HSE06+D3 gives B2C8HgN8 in P-3m1 (ε_biax = +3% in the (0001) plane, all other strains zero) a mean nearest-neighbour (NN) spacing of 1.262 Å, a d_min(N–first shell) of 1.150 Å and a largest N–ligand distance in the first coordination shell of 1.153 Å. r2SCAN predicts that ordered In0.5Al0.5P in P3m1 (-2.25% [0001] uniaxial strain, lateral dimensions fixed) has a mean nearest-neighbour (NN) spacing of 2.393 Å, a d_min(P–first shell) of 2.336 Å and a largest P–ligand distance in the first coordination shell of 2.525 Å. r2SCAN+rVV10 predicts that InS6Sb2Sc in R3m (ε_biax = +3% in the (0001) plane, all other strains zero) has a mean nearest-neighbour (NN) spacing of 2.654 Å, a d_min(Sc–first shell) of 2.520 Å and a largest Sc–ligand distance in the first coordination shell of 2.816 Å. r2SCAN predicts that aluminium nitride (applied [1-100]–[11-20] shear of +3%) has a mean nearest-neighbour (NN) spacing of 1.881 Å, a d_min(Al–first shell) of 1.881 Å and a largest Al–ligand distance in the first coordination shell of 1.899 Å. r2SCAN gives ordered HgSe0.25Te0.75 in Pm (keeping the Cd4SeTe3 lattice) a mean nearest-neighbour (NN) spacing of 2.749 Å and a mean Hg-site bond distance (CN = 4) of 2.796 Å. r2SCAN+D3(BJ) gives AlAuSSe in Pm (keeping the InAlSSe lattice) a mean nearest-neighbour (NN) spacing of 2.358 Å and a mean Au-site bond distance (CN = 4) of 2.726 Å. r2SCAN predicts that Ag2Sc2S3Se in C2 (+2% biaxial strain in the (001) plane, other dimensions held) has a mean nearest-neighbour (NN) spacing of 2.518 Å, a d_min(Se–first shell) of 2.588 Å and a largest Se–ligand distance in the first coordination shell of 2.730 Å. r2SCAN+D3(BJ) gives ZrAs2O6F2 in P-3m1 (on the lattice of ZrP2O6F2) a mean nearest-neighbour (NN) spacing of 1.682 Å and a mean As-site bond distance (CN = 4) of 1.650 Å. r2SCAN predicts that Hg3S2Te in C2 (keeping the Cd3TeS2 lattice) has a mean nearest-neighbour (NN) spacing of 2.473 Å and an average distance from the Hg site to its first coordination shell of 2.759 Å. r2SCAN gives GeO2 in Pna21 (remark: doubtful: two programs disagree under PBEsol) a mean nearest-neighbour (NN) spacing of 1.742 Å, a d_min(O–first shell) of 1.741 Å and a largest O–ligand distance in the first coordination shell of 1.748 Å. r2SCAN gives GaRuZn in Pmmm (keeping the MgRuGa lattice) a mean nearest-neighbour (NN) spacing of 2.568 Å and a mean Zn-site bond distance (CN = 10) of 2.893 Å. r2SCAN gives magnesium boronitride in P4/mmm (ε_biax = -3% in the (001) plane, all other strains zero) a mean nearest-neighbour (NN) spacing of 1.738 Å, a d_min(N–first shell) of 1.335 Å and a largest N–ligand distance in the first coordination shell of 2.110 Å. rVV10 gives S2SbTe in P1 (keeping the AsTeS2 lattice) a mean nearest-neighbour (NN) spacing of 2.492 Å and a mean Sb-site bond distance (CN = 3) of 2.533 Å. r2SCAN predicts that AlCl4SeTa in C2 (keeping the TaGaSeCl4 lattice) has a mean nearest-neighbour (NN) spacing of 2.379 Å and a mean Al-site bond distance (CN = 10) of 3.374 Å. r2SCAN gives CaNi3B in P4mm (on the lattice of CaPt3B) a mean nearest-neighbour (NN) spacing of 2.222 Å. PBEsol gives ReFe2In in Fm-3m (on the lattice of MnFe2In) a mean nearest-neighbour (NN) spacing of 2.546 Å and a mean Re-site bond distance (CN = 8) of 2.546 Å. r2SCAN gives Ga5InP6 in P31m (keeping the InGa5As6 lattice) a mean nearest-neighbour (NN) spacing of 2.464 Å and a mean P-site bond distance (CN = 4) of 2.487 Å. r2SCAN gives B3CV6 in Amm2 (keeping the Mo6B3C lattice) a mean nearest-neighbour (NN) spacing of 2.150 Å and an average distance from the V site to its first coordination shell of 2.493 Å. r2SCAN gives Al2NbRh3 in P4/mmm (keeping the NbRh3Ga2 lattice) a mean nearest-neighbour (NN) spacing of 2.610 Å and a mean Al-site bond distance (CN = 8) of 2.576 Å. r2SCAN predicts that InLuO3 in P2_1/m (keeping the LuYO3 lattice) has a mean nearest-neighbour (NN) spacing of 2.147 Å and a mean In-site bond distance (CN = 5) of 2.160 Å. r2SCAN gives Ba3Sb2O8 in R-3m (on the lattice of Ba3As2O8) a mean nearest-neighbour (NN) spacing of 2.021 Å and a mean Sb-site bond distance (CN = 4) of 1.859 Å. rev-vdW-DF2 gives InGaS2 in Cm (on the lattice of InGaSe2) a mean nearest-neighbour (NN) spacing of 2.451 Å and a mean S-site bond distance (CN = 3) of 2.519 Å. PBEsol predicts that rock-salt PbSe in Fm-3m (+2.4% biaxial strain in the (110) plane, other dimensions held) has a mean nearest-neighbour (NN) spacing of 3.088 Å, a d_min(Se–first shell) of 3.088 Å and a largest Se–ligand distance in the first coordination shell of 3.125 Å. r2SCAN gives calcium zirconium oxide in R-3c (keeping the SrZrO3 lattice) a mean nearest-neighbour (NN) spacing of 2.178 Å and a mean Ca-site bond distance (CN = 3) of 2.374 Å.